Simulation summary

1. monoclinic Ca2PbSnO6 (P2_1/c): r2SCAN meta-GGA conduction-band effective mass 0.47 m_0
2. trigonal MgHgTe2 (P3m1): WC conduction-band effective mass 0.05 m_0
3. rhombohedral Hf3TeSe8 (R-3m): DFT-LDA conduction-band effective mass 0.41 m_0
4. Rb4OSe (P4/mmm): DFT-LDA conduction-band effective mass 0.32 m_0
5. tetragonal CsRb3Se2 (P-4m2): DFT-LDA conduction-band effective mass 0.32 m_0
6. rhombohedral CaPdP2O6 (R3): DFT (PBEsol) conduction-band effective mass 0.66 m_0
7. monoclinic Hg2Br3I (Cm): DFT-LDA conduction-band effective mass 0.27 m_0
8. monoclinic Na5InO4 (C2/m): r2SCAN meta-GGA conduction-band effective mass 0.37 m_0
9. PbCd2SSe2 (P-3m1): optB88-vdW (remark: doubtful: the gap is so narrow that the bands may be inverted) conduction-band effective mass 0.19 m_0
10. monoclinic K2NiF2Br2 (C2/m): DFT (PBEsol) (remark: doubtful) conduction-band effective mass 1.93 m_0
11. monoclinic Y2HfZrN2O4 (C2): DFT (PBEsol) conduction-band effective mass 0.65 m_0
12. monoclinic ScBi2AsSe4Te2 (Cm): rVV10 conduction-band effective mass 0.29 m_0